Task: estimate the rev-vdW-DF2 result for adsorbed CH$_{2}$ on Ir(111) with preadsorbed CH$_{2}$CHCH$_{2}$ at 2.9 per nm² (1.03 nm² cell).
Answer: net QTAIM charge on the adsorbate -0.27 e, ΔΦ (after minus before adsorption) 0.01 eV and highest harmonic vibrational frequency of the adsorbate 2945 1/cm

Task: estimate the rev-vdW-DF2 result for SiH$_{3}$Cl on Co/Si-terminated CoSi(100) with 3.4 preadsorbed CH$_{2}$CHCH$_{2}$ per nm² (1.17 nm² cell) (remark: the layer rearranges into a higher form than its reference, and a lower one may exist; it may split as it lands).
Answer: net QTAIM charge on the adsorbate -0.27 e, ΔΦ (after minus before adsorption) 0.23 eV and highest harmonic vibrational frequency of the adsorbate 2136 1/cm

Q: What does rev-vdW-DF2 give for Al-terminated NiAl(100) with adsorbed AlH(acac) (acac: acetylacetonate)?
A: The net QTAIM charge on the adsorbate is -1.67 e, the ΔΦ upon adsorption (1 adsorbate per 1.0 nm²) is -0.33 eV and the highest harmonic vibrational frequency of the adsorbate is 3059 1/cm.

Task: estimate the r²SCAN+rVV10 result for SiMe2(NMe2)2 adsorbed on bare TiN(111), ending in Ti (coverage 1.08 per nm², intact) (remark: the slab's magnetism is unchecked; the slab's magnetism is probably much exaggerated; at best metastable, as a reacted form is lower in r2SCAN+rVV10).
Answer: net atoms-in-molecules (Bader) charge on the adsorbate -0.50 e, change in surface work function due to the adsorbate -1.93 eV and absolute Hirshfeld spin moment of the adsorbate 0.68 μ_B

Q: What does rev-vdW-DF2 give for CH$_{3}$CH$_{2}$O on Rh(111) in the presence of preadsorbed EtCp (1.9 ligands/nm²) (1.57 nm² cell)?
A: The net QTAIM charge on the adsorbate is -0.45 e, the ΔΦ (after minus before adsorption) is -0.08 eV and the highest harmonic vibrational frequency of the adsorbate is 3004 1/cm.

Q: What does rev-vdW-DF2 give for H2 adsorbed on Si-terminated tetragonal WSi2(112) precovered with 4.8 CH per nm² (1.24 nm² cell) (remark: the surface itself rearranges)?
A: The net QTAIM charge on the adsorbate is -0.01 e, the ΔΦ (after minus before adsorption) is 0.01 eV and the highest harmonic vibrational frequency of the adsorbate is 4248 1/cm.

Q: What does rev-vdW-DF2 give for H$_{2}$ adsorbed on the Al/Ir-terminated (110) surface of IrAl precovered with Al at 3.9 nm⁻² (1.02 nm² cell)?
A: The net QTAIM charge on the adsorbate is -0.03 e, the ΔΦ (after minus before adsorption) is -0.01 eV and the highest harmonic vibrational frequency of the adsorbate is 4255 1/cm.

Task: estimate the rev-vdW-DF2 result for PH adsorbed on Al/Cu-terminated η2-CuAl(001) (axes b < c < a).
Answer: net QTAIM charge on the adsorbate -1.23 e, ΔΦ upon adsorption (1 adsorbate per 1.23 nm²) -0.01 eV and highest harmonic vibrational frequency of the adsorbate 2166 1/cm

Task: estimate the rev-vdW-DF2 result for (CH$_{3}$)$_{3}$CNH$_{2}$ adsorbed on the Ru(0001) surface at an ethylbenzene precoverage of 1.3 nm⁻² (1.59 nm² cell, PhEt: ethylbenzene).
Answer: net QTAIM charge on the adsorbate 0.06 e, ΔΦ (after minus before adsorption) -0.45 eV and highest harmonic vibrational frequency of the adsorbate 3322 1/cm

Task: estimate the rev-vdW-DF2 result for SiH$_{2}$I$_{2}$ on CH$_{2}$CHCH$_{2}$-covered, Si-terminated CoSi$_{2}$(111) (CH$_{2}$CHCH$_{2}$ coverage 6.3 nm⁻²) (1.12 nm² cell) (remark: the surface itself rearranges; the search may have missed a lower arrangement of the layer).
Answer: net QTAIM charge on the adsorbate 0.03 e, ΔΦ (after minus before adsorption) 0.12 eV and highest harmonic vibrational frequency of the adsorbate 2240 1/cm

Q: What does rev-vdW-DF2 give for Si2Cl6 adsorbed on Ni-terminated δ-Ni2Si(100) (axes b < a < c) precovered with 1.9 PF3 per nm² (1.05 nm² cell)?
A: The net QTAIM charge on the adsorbate is 0.03 e, the ΔΦ (after minus before adsorption) is -0.82 eV and the highest harmonic vibrational frequency of the adsorbate is 591 1/cm.

Q: What does rev-vdW-DF2 give for RuCl4 adsorbed on an aluminum-terminated RuAl(100) slab precovered with 22.3 ruthenium atoms per nm² (in-plane cell area 1.07 nm²) (remark: the surface itself rearranges; the program warned about an electronic state; the layer rearranges into a lower form than its reference; it may split as it lands; the layer has a lower arrangement that the search missed; the layer is metastable)?
A: The net QTAIM charge on the adsorbate is -1.15 e, the ΔΦ (after minus before adsorption) is 0.00 eV and the highest harmonic vibrational frequency of the adsorbate is 278 1/cm.

Task: estimate the rev-vdW-DF2 result for SiH$_{2}$CH$_{3}$/Si-terminated TaSi$_{2}$(10$\bar{1}$2) with an Ta precoverage of 17.7 nm⁻² (1.53 nm² cell) (remark: an adsorbed state may be short-lived; the layer has a lower arrangement that the search missed).
Answer: net QTAIM charge on the adsorbate -0.99 e, ΔΦ (after minus before adsorption) -0.15 eV and highest harmonic vibrational frequency of the adsorbate 3026 1/cm

Q: What does rev-vdW-DF2 give for CoCl on Al/Co-terminated CoAl(110) with 6.6 preadsorbed CH$_{3}$ per nm² (0.91 nm² cell)?
A: The net QTAIM charge on the adsorbate is -0.93 e, the ΔΦ (after minus before adsorption) is 0.10 eV and the highest harmonic vibrational frequency of the adsorbate is 352 1/cm.

Q: What does r²SCAN+rVV10 give for Ta(NMe2)5 adsorbed on bare Cu2O(111) (coverage 0.81 per nm², intact)?
A: The net atoms-in-molecules (Bader) charge on the adsorbate is 0.12 e and the vacuum level shift ΔE$_{vac}$ due to adsorption is -1.07 eV.

Q: What does rev-vdW-DF2 give for Sc(CH3NC(CH3)NCH2)Cp2 adsorbed on Sc/Si-terminated ScSi(010) (axes c < a < b) (remark: an adsorbate's ring lies on the surface, and has nearly left its metal)?
A: The net QTAIM charge on the adsorbate is -1.49 e and the ΔΦ upon adsorption (1 adsorbate per 1.6 nm²) is -0.15 eV.

Q: What does rev-vdW-DF2 give for adsorbed N$_{2}$H$_{4}$ on Mo(110) with preadsorbed PF$_{3}$ at 3.6 per nm² (1.12 nm² cell)?
A: The net QTAIM charge on the adsorbate is 0.19 e, the ΔΦ (after minus before adsorption) is -0.47 eV and the highest harmonic vibrational frequency of the adsorbate is 3373 1/cm.

Q: What does r²SCAN+rVV10 give for acetic acid adsorbed on amorphous Si3N4 with 4.3 F and 4.3 NH per nm² (coverage 0.86 per nm², intact) (remark: one small patch, and a learned potential made the glass; the surface is metastable, as it has a lower form; at best metastable, as a reacted form is lower in r2SCAN+rVV10)?
A: The net atoms-in-molecules (Bader) charge on the adsorbate is -0.02 e and the vacuum level shift ΔE$_{vac}$ due to adsorption is -0.29 eV.

Task: estimate the r²SCAN+rVV10 result for diethylzinc (DEZ) adsorbed on a bare Nb(110) slab (coverage 0.81 per nm², intact) (remark: at best metastable, as a reacted form is lower in r2SCAN+rVV10).
Answer: net atoms-in-molecules (Bader) charge on the adsorbate -0.64 e and change in surface work function due to the adsorbate -0.36 eV

Q: What does r²SCAN+rVV10 give for ZrCp(NMe2)3 adsorbed on Si(111), with one Cl on each top Si atom (coverage 0.87 per nm², intact) (remark: the gap nearly closes, so it's sensitive to the cell and method)?
A: The net atoms-in-molecules (Bader) charge on the adsorbate is 0.04 e and the vacuum level shift ΔE$_{vac}$ due to adsorption is -0.12 eV.

Task: estimate the rev-vdW-DF2 result for SiHCl$_{3}$/Si-terminated NbSi$_{2}$(10$\bar{1}$2) with an Br precoverage of 6.5 nm⁻² (1.53 nm² cell) (remark: the surface itself rearranges).
Answer: net QTAIM charge on the adsorbate -0.02 e, ΔΦ (after minus before adsorption) 0.18 eV and highest harmonic vibrational frequency of the adsorbate 2245 1/cm

Q: What does rev-vdW-DF2 give for SiH2CH3 adsorbed on Si-terminated MnP-type RhSi(011) (axes b < a < c) precovered with 20.2 Rh per nm² (1.58 nm² cell)?
A: The net QTAIM charge on the adsorbate is 0.60 e, the ΔΦ (after minus before adsorption) is -0.23 eV and the highest harmonic vibrational frequency of the adsorbate is 3030 1/cm.

Q: What does r²SCAN+rVV10 give for HCOOH on Ge(100)-(2×1) where every dimer carries one OH on one atom and one H on the other, the OH always on the same side of the row (coverage 0.78 per nm², intact)?
A: The net atoms-in-molecules (Bader) charge on the adsorbate is -0.05 e and the vacuum level shift ΔE$_{vac}$ due to adsorption is -0.07 eV.

Task: estimate the rev-vdW-DF2 result for CN adsorbed on Si-terminated Mo3Si(110) precovered with 17.7 Si per nm² (1.35 nm² cell) (remark: the surface itself rearranges; the search may have missed a lower arrangement of the layer).
Answer: net QTAIM charge on the adsorbate -3.05 e, ΔΦ (after minus before adsorption) -0.05 eV and highest harmonic vibrational frequency of the adsorbate 974 1/cm